{"formula": "calcium phosphide (Ca₂P)", "sg": "#166", "case": "(112̄0) surface plane, 6.2 Å film", "xc": "r2SCAN", "density of states within about 0.2 eV of the Fermi level [states/eV per atom]": 0.492}
{"formula": "Mn-Al compound MnAl", "sg": "#123", "case": "(110) surface plane, 3.9 Å film", "xc": "LDA", "remark": "doubtful", "density of states within about 0.2 eV of the Fermi level [states/eV per atom]": 1.303, "spin polarisation near the Fermi level [%]": -49.57}
{"formula": "TaW", "sg": "Cmmm", "xc": "r2SCAN", "density of states within about 0.2 eV of the Fermi level [states/eV per atom]": 0.749, "mean Fermi velocity [10⁵ m/s]": 6.452}
{"formula": "Lu", "sg": "P63/mmc", "xc": "WC", "density of states within about 0.2 eV of the Fermi level [states/eV per atom]": 1.732, "mean Fermi velocity [10⁵ m/s]": 2.963}
{"formula": "AgAl", "sg": "P-6m2", "case": "(11-20) surface, 8.9 Å film", "xc": "PBE+D3(BJ)", "remark": "doubtful", "density of states within about 0.2 eV of the Fermi level [states/eV per atom]": 0.436}
{"formula": "Ti-Co-Ag-Al compound Ti₂Co₄AgAl", "sg": "#65", "case": "(100) surface plane, 9.1 Å film", "xc": "PBEsol", "density of states within about 0.2 eV of the Fermi level [states/eV per atom]": 0.659}
{"formula": "anti-NiAs-type NbN(112̄0) surface", "case": "4.4 Å film", "xc": "PBEsol", "density of states within about 0.2 eV of the Fermi level [states/eV per atom]": 0.757}
{"formula": "Sc2Al", "sg": "P63/mmc", "xc": "r2SCAN", "density of states within about 0.2 eV of the Fermi level [states/eV per atom]": 1.192}
{"formula": "SbNbSe₄", "sg": "#10", "case": "atomically thin sheet, 1 layer", "xc": "LDA", "density of states within about 0.2 eV of the Fermi level [states/eV per atom]": 0.216}
{"formula": "PtSn4", "sg": "Ccce", "case": "(001) surface, 6.4 Å film", "xc": "PBE", "remark": "doubtful", "density of states within about 0.2 eV of the Fermi level [states/eV per atom]": 0.485}
{"formula": "TiSnSe4", "sg": "P2/m", "case": "sheet, 1 layer", "xc": "PBE", "density of states within about 0.2 eV of the Fermi level [states/eV per atom]": 0.213}
{"formula": "ruthenium zinc silicide (Ru₂ZnSi)", "sg": "#123", "case": "(110) surface plane, 8.2 Å film", "xc": "WC", "density of states within about 0.2 eV of the Fermi level [states/eV per atom]": 1.034}
{"formula": "Mn-Co-Pt-Ni compound MnCoPtNi", "case": "(110)-cut slab, about 8 Å thick (on the ordered crystal's own axes), with Fe for the outermost Mn", "xc": "r2SCAN", "density of states within about 0.2 eV of the Fermi level [states/eV per atom]": 0.724, "spin polarisation near the Fermi level [%]": -54.29, "largest spin moment on one atom [μB]": 3.568}
{"formula": "MoTe2", "sg": "P21/m", "case": "sheet, 1 layer", "xc": "r2SCAN+D3(BJ)", "remark": "doubtful: the average over energy may be far from the value at the Fermi level itself, and can even change the other way", "density of states within about 0.2 eV of the Fermi level [states/eV per atom]": 0.175}
{"formula": "orthorhombic PtSi(100) surface", "case": "11.1 Å film", "xc": "PBEsol", "density of states within about 0.2 eV of the Fermi level [states/eV per atom]": 0.293}
{"formula": "lanthanum rhodium germanide (LaRhGe₃)", "sg": "#107", "case": "(100) surface plane, 6.6 Å film", "xc": "r2SCAN", "density of states within about 0.2 eV of the Fermi level [states/eV per atom]": 0.333}